| formula | symmetry | method | net spin moment [Bohr magnetons per atom] |
|---|---|---|---|
| NiPt3 | Pnma | DFT-r2SCAN | 0.5 |
| C30H36Cl4Mn2N6 | P-1 | r2SCAN+rVV10 | 0.1 |
| CrRuRh2 | I4/mmm | DFT-r2SCAN | 0.0 |
| CsTlPuCl6 | Cc | r2SCAN+U | 0.4 |
| ZnNiAl4O8 | R3m | r2SCAN+U | 0.0 |
| FrPuO4 | P4/mmm | DFT-r2SCAN | 0.0 |
| RbYScBr6 | P-31c | r2SCAN+rVV10 | 0.1 |
| Tl2NpCl6 | P2_1/c | r2SCAN+U | 0.3 |